First-principles data

- non-crystalline In–Ga–Zn oxide with [In]:[Ga]:[Zn] = 2:3:1, Ga atom (neighbours O at 1.90, 1.91, 1.92, 1.98, 2.18 and 2.28 Å; nearest metal In at 2.93 Å; 2.86 Å from the defect) at interstitial H (charge +1; as a hydroxyl; nearest metals Ga at 2.4 Å, Ga at 2.5 Å, In at 2.7 Å, Ga at 2.9 Å and Ga at 3.0 Å): r2SCAN ΔSCF (remark: not checked against measurements; a learned potential made the glass; without the cell's charged background, about 0.2 eV higher per unit of positive charge) core-level Ga 2p binding-energy shift (relative to its element's mean in the defect-free film) 0.27 eV
- amorphous ternary oxide containing gallium and zinc in a mole ratio of 1 to 2, Ga atom (with a share of the trapped electrons; neighbours O at 1.94, 1.94 and 2.02 Å; nearest metal Zn at 2.43 Å; 1.6 Å from the defect) at an O vacancy holding one H (charge -1; as H on metal; the missing O was bonded to 1 Ga and 2 Zn; nearest metals Zn at 1.5 Å, Ga at 1.6 Å, Zn at 1.9 Å, Ga at 3.2 Å and Zn at 3.2 Å): LAK ΔSCF on r2SCAN geometries (remark: not checked against measurements; a learned potential made the glass; metals trap two of the electrons, and in HSE06 such forms are almost never as stable as charge +1; without the cell's charged background, about 0.2 eV higher per unit of positive charge) core-level Ga 2p binding-energy shift (relative to its element's mean in the defect-free film) -0.58 eV
- non-crystalline In–Ga–Zn oxide with [In]:[Ga]:[Zn] = 1:3:2, Ga atom (neighbours O at 1.82, 1.84 and 1.86 Å; H at 1.60 Å; nearest metal Zn at 2.99 Å; 1.6 Å from the defect) at an O vacancy with one H 2.2 Å away (charge -1; as H on metal; the missing O was bonded to 3 Ga; the metals nearest to the vacant site are Ga at 1.6 Å, Ga at 1.6 Å, Ga at 2.5 Å, Ga at 3.2 Å and Ga at 3.3 Å): LAK ΔSCF on r2SCAN geometries (remark: not checked against measurements; a learned potential made the glass; metals trap two of the electrons, and in HSE06 such forms are almost never as stable as charge +1; without the cell's charged background, about 0.2 eV higher per unit of positive charge) core-level Ga 2p binding-energy shift (relative to its element's mean in the defect-free film) -0.33 eV
- amorphous ternary oxide containing indium and gallium in a mole ratio of 1 to 1, Ga atom (with a share of the trapped electrons; neighbours O at 1.89, 1.90 and 1.94 Å; nearest metal In at 2.66 Å; 1.97 Å from the defect) at an O vacancy holding one H (charge -1; as H on metal; the missing O was bonded to 1 In and 2 Ga; nearest metals Ga at 2.0 Å, Ga at 2.2 Å, In at 2.3 Å, In at 2.8 Å and In at 3.5 Å): LAK ΔSCF on r2SCAN geometries (remark: not checked against measurements; a learned potential made the glass; metals trap two of the electrons, and in HSE06 such forms are almost never as stable as charge +1; includes a lasting rearrangement of the glass; without the cell's charged background, about 0.2 eV higher per unit of positive charge) core-level Ga 2p binding-energy shift (relative to its element's mean in the defect-free film) -0.63 eV
- non-crystalline In–Ga–Zn oxide with [In]:[Ga]:[Zn] = 1:2:1, metal with a share of the trapped electrons at an O vacancy holding one H (charge -1; with two electrons trapped on metals): r2SCAN ΔSCF (remark: not checked against measurements; a learned potential made the glass; without the cell's charged background, about 0.2 eV higher per unit of positive charge; some sites may ionize in a larger cell; some sites aren't minima in HSE06; some sites include a lasting rearrangement of the glass; most sites are probably less stable than at charge +1) core-level Ga 2p binding-energy shift (relative to its element's mean in the defect-free film, mean over 21 sites where that is Ga) -0.65 eV, core-level Ga 2p binding-energy shift (relative to its element's mean in the defect-free film, lowest of 21 sites where that is Ga) -1.05 eV, core-level Ga 2p binding-energy shift (relative to its element's mean in the defect-free film, highest of 21 sites where that is Ga) -0.34 eV, core-level In 3d binding-energy shift (relative to its element's mean in the defect-free film, mean over 22 sites where that is In) -0.50 eV, core-level In 3d binding-energy shift (relative to its element's mean in the defect-free film, lowest of 22 sites where that is In) -0.88 eV, core-level In 3d binding-energy shift (relative to its element's mean in the defect-free film, highest of 22 sites where that is In) 0.15 eV
- SiO2 on GaN(1-100), Ga atom (bonded to 3 N at 1.97 to 2.07 Å and 1 Ga at 2.65 Å; 1.9 Å from the defect's centre; 4.5 Å into the GaN from the interface) (the lower in binding energy of 2 such) at an N vacancy (charge -1; 3.4 Å into the GaN from the interface) in a stack: r2SCAN ΔSCF on HSE06 geometries (remark: atoms' shifts narrowly missed their lab check; one small model of the interface) core-level Ga 2p binding-energy shift (relative to the mean line inside the GaN without the defect) -0.90 eV
- amorphous ternary oxide containing gallium and zinc in a mole ratio of 5 to 1, Ga atom (neighbours O at 1.88, 1.90, 1.94, 1.96 and 2.05 Å; nearest metal Ga at 2.92 Å), sample 7, generated by quenching, no defect introduced: r2SCAN ΔSCF (remark: not checked against measurements; a learned potential made the glass) core-level Ga 2p binding-energy shift (relative to its element's mean in the defect-free film) 0.06 eV
- non-crystalline In–Ga–Zn oxide with [In]:[Ga]:[Zn] = 3:2:1, nearest metal to an H on metal at an O vacancy holding two H (charge +2): LAK ΔSCF on r2SCAN geometries (remark: not checked against measurements; a learned potential made the glass; without the cell's charged background, about 0.2 eV higher per unit of positive charge) core-level Ga 2p binding-energy shift (relative to its element's mean in the defect-free film, mean over 4 sites where that is Ga) 0.24 eV, core-level Ga 2p binding-energy shift (relative to its element's mean in the defect-free film, lowest of 4 sites where that is Ga) 0.06 eV, core-level Ga 2p binding-energy shift (relative to its element's mean in the defect-free film, highest of 4 sites where that is Ga) 0.32 eV
- non-crystalline In–Ga–Zn oxide with [In]:[Ga]:[Zn] = 1:1:2, Ga atom (neighbours O at 1.79, 1.85, 1.86 and 1.90 Å; nearest metal In at 2.99 Å; 2.53 Å from the defect) at interstitial H (charge +1; as a hydroxyl; nearest metals Ga at 2.5 Å, In at 2.7 Å, Zn at 2.7 Å, Zn at 2.7 Å and Zn at 2.9 Å): LAK ΔSCF on r2SCAN geometries (remark: not checked against measurements; a learned potential made the glass; without the cell's charged background, about 0.2 eV higher per unit of positive charge) core-level Ga 2p binding-energy shift (relative to its element's mean in the defect-free film) 0.41 eV
- amorphous ternary oxide containing indium and gallium in a mole ratio of 2 to 1, Ga atom (neighbours O at 1.83, 1.87, 1.88 and 1.88 Å; nearest metal In at 3.07 Å; 2.28 Å from the defect) at an O vacancy (charge +2; the missing O was bonded to 2 In and 2 Ga; nearest metals Ga at 2.3 Å, Ga at 2.3 Å, In at 2.4 Å, In at 2.4 Å and In at 3.6 Å): r2SCAN ΔSCF (remark: not checked against measurements; a learned potential made the glass; without the cell's charged background, about 0.2 eV higher per unit of positive charge) core-level Ga 2p binding-energy shift (relative to its element's mean in the defect-free film) 0.54 eV
- bilayer model 2 of a-SiO2 on top of a-InGaZnO4, Ga atom (bonded to 4 O at 1.82 to 1.89 Å; 3.7 Å from the defect's centre; 1.5 Å into the amorphous InGaZnO4 from the interface) at C on O's site with added F (charge +5; 4.4 Å into the amorphous InGaZnO4 from the interface) in a stack: HSE06 ΔSCF (remark: atoms' shifts narrowly missed their lab check; one small model of the interface; includes a wider rearrangement of the stack; an unsure alignment; atoms move off their sites) core-level Ga 2p binding-energy shift (relative to the same atom without the defect) 1.65 eV
- non-crystalline In–Ga–Zn oxide with [In]:[Ga]:[Zn] = 1:4:1, Ga atom (neighbours O at 1.77, 1.83, 1.85 and 2.10 Å; nearest metal Ga at 2.79 Å; 2.94 Å from the defect) at an O vacancy (charge +2; the missing O was bonded to 3 Ga; nearest metals Ga at 2.3 Å, Ga at 2.3 Å, Ga at 2.9 Å, Zn at 3.0 Å and Ga at 3.0 Å): LAK ΔSCF on r2SCAN geometries (remark: not checked against measurements; a learned potential made the glass; includes a lasting rearrangement of the glass; without the cell's charged background, about 0.2 eV higher per unit of positive charge) core-level Ga 2p binding-energy shift (relative to its element's mean in the defect-free film) 0.48 eV